Q: What does DFT-r2SCAN give for Ni2CuAgInSn [Amm2, #38]?
A: The density of states N(E) averaged over approximately EF ± 0.4 eV is 0.460 states/eV per atom and the energy of mixing ΔE_mix (reference states: Ni2CuAgIn2 and Ni2CuAgSn2, both in space group Amm2) is -21.30 meV per atom.